We ran PBEsol on HSE06 geometries on a H–Ti defect pair (H_i–Ti_Si) in beta-Si3N4 (P63/m, no. 176) (charge -2, spin 1/2, about Cs symmetry, nucleus: Ti with 1 H at 1.78 Å and 4 N at 1.93 to 2.07 Å, part of the defect and with the most spin) (remark: not checked against measurements) and found that its ⁴⁷Ti quadrupolar coupling constant is -46.7 MHz.
When orthorhombic (oIII, Pca2_1) Hf0.5Zr0.5O2 with 1.56% of its oxygen sites left vacant without charge compensation ((001) film, -2% biaxial strain, Hf16Zr16O63 SQS cell, homogeneous polarization switching with polar and spacer layers interchanged) is calculated with r2SCAN (remark: not checked against measurements), the polarization switching barrier is 62.1 meV per formula unit, the energy difference between the reversed and initial states at fixed dopant positions is 6.4 meV per formula unit and the half the switched polarization along c is 58.9 μC/cm².
We ran r2SCAN on a Ga atom (bonded to 4 O; 2.94 Å from the defect) at interstitial H (charge -1; as H on metal; nearest metals Zn at 1.6 Å, In at 2.0 Å, Ga at 2.9 Å, Ga at 3.1 Å and In at 3.3 Å) in InGaZnO4 in a low-density amorphous state at 5.24 g/cm³ (remark: not checked against measurements; a learned potential made the glass; usually not the lowest form at this charge; without the cell's charged background, about 0.2 eV higher per unit of positive charge; with the core hole its sign may differ) and found that its Ga 1s binding energy shift in the initial-state approximation, relative to the Ga mean in the pristine film is 0.03 eV and its initial-state Ga 1s core-level binding energy shift relative to the same atom in the defect-free structure is -0.02 eV.
We ran r²SCAN on r²SCAN+rVV10 geometries on a surface Zr atom (bonded to 6 O, and to F of the adsorbate; 1.3 Å below the adsorbate-free surface's top heavy atom; one of 2 alike) beside reacted SiF4 (split into F3Si (on O and Zr) and F (on Zr)) on bare monoclinic ZrO2(-111) (coverage 0.75 per nm²) (remark: other products may be lower) and found that its Bader atomic charge q(Zr) in the electronic ground state is 2.67 e, its Bader charge of Zr with the core hole (hole charge included) is 2.73 e and its peak-to-peak variation of the initial-state zirconium 3d5/2 shift among like atoms is 0.19 eV.
When a Mg dopant on a Ti site (Mg_Ti) in tetragonal SrTiO3 (I4/mcm, no. 140) (charge -1, spin 1/2, about C1 symmetry, nucleus: O with 2 Ti at 1.98 to 2.11 Å and 3 Sr at 2.68 to 2.79 Å, 2.38 Å from the atom with the most spin) is calculated with PBEsol on HSE06 geometries (remark: this charge is never the stable one; some of the distortion may be the host's own), the a_iso(¹⁷O) is -22.9 MHz, the anisotropic ¹⁷O hyperfine coupling constant b (A∥ = a + 2b) is -52.9 MHz, the ¹⁷O NQCC is -5.29 MHz and the Voronoi spin population of the atom is 0.350 electrons.
We ran ωB97M-V//PBE0-D3(BJ) on the gas-phase reaction Ge(NEt2)4 + H2S → Ge(NEt2)3(SH) + HNEt2 (remark: not checked against measurements; a lower saddle may have been missed; the barrier from the reactants' complex may be much higher) and found that its one-step enthalpic barrier at 298 K, measured from the isolated reactants is 103.5 kJ/mol, its one-step Gibbs free energy barrier at 298 K and 1 bar relative to the separated reactants is 158 kJ/mol, its one-step Gibbs free energy barrier at 500 K and 1 bar relative to the separated reactants is 193 kJ/mol and its one-step Gibbs free energy barrier at 700 K and 1 bar relative to the separated reactants is 228 kJ/mol.
When SiH3Cl adsorbed on a-Si2N2O (NH2: 1.7 nm⁻², OH: 3.4 nm⁻², NH: 3.4 nm⁻²) (A = 1.18 nm² per cell) is calculated with optB88-vdW//r²SCAN+rVV10 (remark: not checked against measurements; one patch of a glass that a learned potential made; the slab has a lower form), the adsorption energy of the intact molecule, negative when bound is -0.50 eV.
We ran ωB97X-D3(BJ) on gaseous CrMe2 (name: dimethylchromium) and found that its Cr partial atomic charge (Hirshfeld) is 0.51 e, its Hirshfeld charge q(CH3) of each methyl ligand is -0.25 e, its Hirshfeld spin on Cr is 4.01 and its Hirshfeld spin population ρ_spin of each coordinated methyl group is -0.01.
When a Cl atom (bonded to Al; one of 3 alike) of intact adsorbed AlCl3 on Cl-terminated Si(100)-(2×1) (one Cl per dimer atom) (surface coverage 0.85 nm⁻²) is calculated with HSE06 ΔSCF on r²SCAN+rVV10 geometries (remark: not checked against measurements), the Cl 2p3/2 binding energy shift relative to Cl bonded to Al in gas-phase AlCl3 is -2.28 eV.
When the gas-phase silylation CoCp(CO)2 + SiH4 → Co(SiH3)(CO)2 + CpH is calculated with transition-state theory with Eckart tunneling on ωB97M-V//ωB97X-D3(BJ) (remark: not checked against measurements; needs a change of spin, so may be far slower), the triplet-channel log₁₀[k∞(100 °C)/(cm³ molecule⁻¹ s⁻¹)] is -35.6, the triplet-channel log₁₀[k∞(200 °C)/(cm³ molecule⁻¹ s⁻¹)] is -30.5, the triplet-channel log₁₀[k∞(300 °C)/(cm³ molecule⁻¹ s⁻¹)] is -27.2 and the triplet-channel log₁₀[k∞(400 °C)/(cm³ molecule⁻¹ s⁻¹)] is -24.9.
When randomly placed Cl atoms on C sites in TaC (Fm-3m) (2.9 per 100 lattice sites, or 6% of the C sites) is calculated with r²SCAN on PBEsol geometries, the density of states at the Fermi level is 0.32 states/(eV atom).
When the reaction RuHCl(CO)3* + H* → RuCl(CO)3* + H2* on Ru(0001) is calculated with harmonic transition-state theory on optB88-vdW//rev-vdW-DF2 (remark: the same calculation in rev-vdW-DF2 missed its lab check on barriers; only an estimate, as no saddle converged), the log10 of the site-normalized backward rate constant in s⁻¹ at unit coverages, 300 °C is 7.6.
When a C atom (in C7H12HfN; bonded to H, 2 C and Hf; one of 5 alike) of the adsorbed product of the step O-Hf(C5H5)(NMe2)2* + H2 → O-HfH(C5H5)(NMe2)* + HNMe2 (earlier: HfCp(NMe2)3 binds at O-H and loses NMe2 as HNMe2) on SiO2(101) (α-cristobalite, single SiOH: 4.9 nm⁻²) (surface coverage 0.61 nm⁻²) is calculated with HSE06 ΔSCF on r²SCAN+rVV10 geometries (remark: its lab check passed, but had no case like this; the product may have lower forms), the C 1s core-electron binding energy (CEBE) from the adsorbate-free substrate's vacuum level on a scale anchored to one measured line is 290.41 eV.
We ran RPBE + a wind-force scattering model on the migration of a substitutional Zn impurity atom into a neighboring V_Ag in cubic Ag (Fm-3m, no. 225) (hop length 2.9 Å, hop vector (0, 0.5, 0.5) in units of the lattice vectors a, b, c) (remark: the same calculation in r2SCAN missed its lab check) and found that its electromigration wind-force coefficient K, Z*_wind × ρ, with j parallel to the jump vector (negative = force in the direction of electron flow) is -195 uOhm cm.
When Ag on N's site in Nb2N (P-31m) (the lowest of the inequivalent sites, rich limits set by the pure elements or spontaneous vacancies, ignoring other compounds) is calculated with r2SCAN (remark: not checked against measurements), the E_sol(Ag), Nb-rich, μ_Ag = E_bulk(Ag) is 5.72 eV and the E_sol(Ag), N-rich, μ_Ag = E_bulk(Ag) is 8.88 eV.
We ran HSE06 on Ti on Si's site in 4H-SiC (P63mc) (4H polytype, charge -1, spin 1/2, on the quasi-cubic site of Si, about C1 symmetry, nucleus: Ti with 4 C at 2.02 to 2.12 Å, part of the defect and with the most spin) (remark: not checked against measurements; not fully relaxed; sensitive to the k-mesh) and found that its ⁴⁷Ti quadrupolar coupling constant is 32.1 MHz and its electric field gradient asymmetry parameter is 0.68.
We ran rev-vdW-DF2 on the reaction MoCp2* → Mo(Cp)* + (Cp)* on Mo/N-terminated β-Mo2N(001) (remark: this method missed its lab check) and found that its reaction barrier measured from the adsorbed reactant is 0.51 eV.
When an In atom (in CH3In; bonded to C, and to Ta of the surface) of reacted InMe3 (split into CH3In (on Ta) and 2 × CH3 (on Ta)) on TaN(100) (cubic, clean, distorted) (surface coverage 0.65 nm⁻²) is calculated with RPBE ΔSCF on r²SCAN+rVV10 geometries (remark: not checked against measurements; the thin slab distorts; the surface is metastable, as it has a lower form; the slab is probably too thin, so it may be 0.4 eV off; other products may be lower), the core-level In 3d5/2 binding-energy shift (relative to In bonded to 3 C in gaseous InMe3, after adding the adsorbate-free surface's work function) is -2.16 eV.
When silicon at the coincidence-lattice interface between Mo(110) and bcc Ta(110) (1 solute per 0.63 nm², 9:8 surface unit cell match, twist angle 19.5°, Ta strain 1.1% and 1.1%) is calculated with RPBE (remark: the same calculation in r2SCAN missed its lab check; an idealized interface, with no sites tried inside the Ta; an atom of the conductor has entered the other material), the ΔW_sep per solute atom (Rice-Wang), solute on the Mo fracture surface, negative for embrittlement is -0.50 eV.
When an O atom (bonded to 2 Ga; 3.40 Å from the defect) at interstitial H (charge -1; as a hydroxyl; nearest metals Ga at 2.3 Å, Zn at 2.3 Å, In at 2.6 Å, Ga at 2.8 Å and Ga at 3.0 Å) in amorphous In-Ga-Zn-O (In:Ga:Zn = 1:2:1) is calculated with r2SCAN (remark: not checked against measurements; a learned potential made the glass; it may ionize in a larger cell; metals trap two of the electrons, and in HSE06 such forms are almost never as stable as charge +1; without the cell's charged background, about 0.2 eV higher per unit of positive charge; with the core hole its sign may differ), the O 1s binding energy shift in the initial-state approximation, relative to the O mean in the pristine film is -0.59 eV and the initial-state O 1s core-level binding energy shift relative to the same atom in the defect-free structure is -0.05 eV.
We ran transition-state theory on optB88-vdW//r²SCAN+rVV10 on the reaction C6H9* + H2O → hexyne + OH* at a full inhibitor layer of 3-hexyne (bound by hexyne → C6H9* + ½ H2; 2.8 per nm²) on clean (100) surface of TiN (cell footprint 1.78 nm², gas pressure set to 10 Pa) (remark: r2SCAN+rVV10 missed its lab check on layers' densities and losses; the loss may only thin the layer) and found that its base-10 logarithm of the per-site net rate in s⁻¹ at 150 °C, assuming no competing reactions is 3.6, its base-10 logarithm of the per-site net rate in s⁻¹ at 250 °C, assuming no competing reactions is 4.7, its base-10 logarithm of the per-site net rate in s⁻¹ at 350 °C, assuming no competing reactions is 4.5 and its base-10 logarithm of the per-site net rate in s⁻¹ at 450 °C, assuming no competing reactions is 4.2.
We ran optB88-vdW//rev-vdW-DF2 on the reaction CCHCHCH(O)CC* → CCHCHCHO* + C2* on Mo(321) (remark: the same calculation in rev-vdW-DF2 missed its lab check; the barrier may be too low, as DFT didn't follow the whole path) and found that its reaction barrier measured from the adsorbed reactant is 0.46 eV.
We ran r2SCAN on the polar Pca2₁ phase of HfO2 with 6.25 cat.% Mg and compensating vacancies on 3.12% of O sites ((001) film, +2% biaxial strain, Hf30Mg2O62 SQS cell, single domain, axis 1 = long axis, axis 3 ∥ P (fluorite reference)) (remark: not checked against measurements) and found that its elastic stiffness constant C11 is 245 GPa, its elastic stiffness constant C22 is 355 GPa, its elastic stiffness constant C33 is 368 GPa, its elastic stiffness constant C23 is 109 GPa, its elastic stiffness constant C13 is 71 GPa and its elastic stiffness constant C12 is 71 GPa.
We ran PBEsol on orthorhombic Hf5Rh2In4 intermetallic (Pbam, no. 55) (crystal structure from r2SCAN, cell edges c, a, b in order of increasing length) and found that its ρ₀λ product along a (constant mean free path approximation) is 66.0 ×10⁻¹⁶ Ω m², its product of bulk resistivity and electron mean free path for current along b, with constant mean free path is 160 ×10⁻¹⁶ Ω m², its resistivity–mean free path product for transport along c, constant-λ approximation is 15.0 ×10⁻¹⁶ Ω m² and its ρ×λ figure of merit (constant mean free path, from the isotropic average of the conductivity tensor) is 34.1 ×10⁻¹⁶ Ω m².
When the gas-phase reaction SnCl3(NHtBu) → SnCl3(NH2) + Me2C=CH2 is calculated with CCSD(T)//PBE0-D3(BJ) (remark: not checked against measurements), the HTS − H_reactants at 298 K, single step is 273.5 kJ/mol.
When vacancy-assisted W migration in cubic RuTi intermetallic (Pm-3m, no. 221) (substitutional on the Ti site, paired with V_Ti) is calculated with RPBE on r²SCAN geometries (remark: the same calculation in r2SCAN missed its lab check), the Q at fixed vacancy concentration is 3.25 eV.
When a free-standing (110) film of 8 cation layers cut from cubic (fluorite, Fm-3m) CeO2 (with 2 H2O taken up on each face per 42 Å² cell) is calculated with LDA on r²SCAN+rVV10 geometries (remark: not checked against measurements), the energy relative to the bulk cubic (fluorite, Fm-3m) phase and free H2O at 0 K is 117.6 meV per cation.
When a Hf atom (bonded to 8 O at 2.03 to 2.76 Å; 2.3 Å into the amorphous HfO2 from the interface) in a stack of bilayer of a-HfO2 on top of a-Al2O3 is calculated with HSE06 (remark: one small model of the interface), the ground-state Hf partial charge from intrinsic atomic orbitals is 1.60 e.
We ran HSE06 on r²SCAN geometries on an O atom (bonded to 1 In, 1 Ga and 1 Zn; 3.16 Å from the defect) at interstitial H (charge -1; as H on metal; nearest metals Ga at 1.6 Å, Ga at 2.5 Å, Zn at 2.8 Å, Zn at 2.9 Å and Zn at 3.4 Å) in amorphous In-Ga-Zn-O (In:Ga:Zn = 1:3:2) (remark: such values missed their lab check; a learned potential made the glass; usually not the lowest form at this charge; includes a lasting rearrangement of the glass) and found that its ¹⁷O C_Q is 5.95 MHz.
We ran scalar-relativistic CCSD(T) on an isolated pair of neutral I and Hg atoms (lowest electronic state found, classical scattering by the repulsive part of the potential, by centre-of-mass energy) (remark: not checked against measurements) and found that its elastic momentum-transfer cross section Qm at 100 eV is 6.00 Å², its elastic momentum-transfer cross section Qm at 300 eV is 3.98 Å², its elastic momentum-transfer cross section Qm at 1000 eV is 2.32 Å² and its elastic momentum-transfer cross section Qm at 3000 eV is 1.29 Å².
We ran r²SCAN+rVV10 on a short-circuited Ag(001)/BaTiO3(001)/Ag(001) capacitor with a tetragonal P4mm film (16 cation planes thick, ending in TiO2 below and BaO above, fcc Ag strained to fit the film, abrupt single-domain model, polarized toward the top interface) (remark: not checked against measurements; carriers spilled into the film in r2SCAN+rVV10, so barriers and fields reflect a pinned band edge, not the interface) and found that its out-of-plane internal field E_int in the film (positive if parallel to the polarization) is 0.0 MV/cm.
We ran r²SCAN+rVV10 on SrTiO3 (perovskite, 4 f.u. cell, 1 Hf in place of Ti) (P1 film, (110) orientation, epitaxially clamped to SrRuO3) (remark: not checked against measurements; for one orientation of the dopants) and found that its mean Sr–X distance (X = bonded atom) is 2.717 angstrom, its shortest Sr bond length is 2.527 angstrom, its ECoN(Sr) is 10.6, its maximum Sr displacement from the ideal position is 0.10 angstrom, its mean Hf–X distance (X = bonded atom) is 2.045 angstrom and its shortest Hf bond length is 2.027 angstrom.